First-principles data

formula & space group & case & method & remark & result \\
\hline
In2 O1 Sc6 & Fm-3m & Si_{In} center, site fraction 1/8 & DFT-PBEsol & - & substitution energy E_sub -0.2 eV \\
Co2 Ni1 Si4 Ti2 & P-3m1 & Cu_{Co} center, 12.5% Cu doping & DFT-r2SCAN & - & lattice parameter along the a axis 3.826 angstrom; cell length c 9.805 angstrom; average bond length at the dopant site (8 nearest neighbors) 2.436 angstrom; relative change in mean atomic volume 0.807 % \\
Sn3Se2S2 & P-1 & - & DFT-PBEsol & - & lattice parameter along the a axis 3.896 angstrom; lattice parameter b 6.742 angstrom; cell length c 7.779 angstrom; theoretical density 5.261 g cm⁻³; average nearest-neighbor distance 2.718 angstrom; average nearest-neighbor distance around Se (CN = 5) 2.919 angstrom \\
HgZn3Se4 & P3m1 & (11-20) surface, 10.1 Å film & DFT-HSE06 & - & theoretical band gap 2.1 eV \\
Ge2 Rh2 U1(100) surface & P4/nmm & t_film = 8.3 Å & rev-vdW-DF2 & not the ground state & density of states N(E) averaged over approximately EF ± 0.2 eV 1.469 states/eV per atom; spin polarization around the Fermi energy 63.33 %; max. atomic spin moment ms 1.883 Bohr magnetons \\
scandium tribromide & - & Se_{Br} center in a sheet, 4.17% Se doping & DFT-PBEsol & doubtful & theoretical widest DOS gap near the Fermi level EF 1.959 eV \\
PtPdNi2Si2 & P4mm & neutral Ni-on-Pt antisite, 24-atom cell, from the pure elements & DFT-r2SCAN & - & formation energy 0.8 eV \\
O6 Pb1 Sc2 Zr1 & Pmn21 & F_{O} center (site 1 of 4), site fraction 1/24 & PBE0 & - & theoretical widest DOS gap near the Fermi level EF 2.873 eV; theoretical ε(lowest unoccupied) − ε(highest occupied) 2.071 eV; total spin moment ms of the cell 1 Bohr magnetons; max. atomic spin moment ms 0.217 Bohr magnetons \\